{"compound": "KPtS6I", "space_group": "P-31m", "method": "GGA-PBEsol", "remark": "doubtful", "energy difference ΔE with respect to the P312 ordered configuration [meV/atom]": 33.18}